SiF3CH3/Ru(0001) / optB88-vdW//rev-vdW-DF2 (remark: the same calculation in rev-vdW-DF2 missed its lab check) / adsorption energy E_ads (negative = bound) -0.39 eV / formation energy relative to CH4(g), SiH4(g), HF(g) and H2(g) -4.41 eV
Zr(NEtMe)4 adsorbed on α-cristobalite SiO2(101) with 4.9 single silanols per nm², molecularly adsorbed at 0.61 per nm² / HSE06-D3//r2SCAN+rVV10 (remark: the same calculation in r2SCAN+rVV10 missed its lab check; at best metastable, as a reacted form is lower in r2SCAN+rVV10) / adsorption energy (negative if bound) -1.17 eV
HNMe2 adsorbed on Ge(100)-(2×1), with one OH and one H on each dimer, and every OH on the same side of the row, molecularly adsorbed at 0.78 per nm² / rev-vdW-DF2//r2SCAN+rVV10 (remark: not checked against measurements) / adsorption energy (negative if bound) -0.81 eV
SiBr4 on an a-HfO2 surface with an OH density of 6.7 nm⁻², molecularly adsorbed at 0.84 per nm² / ωB97M-V//r2SCAN+rVV10 (remark: not checked against measurements; one small patch, and a learned potential made the glass; at best metastable, as a reacted form is lower in r2SCAN+rVV10) / adsorption energy (negative if bound) -1.65 eV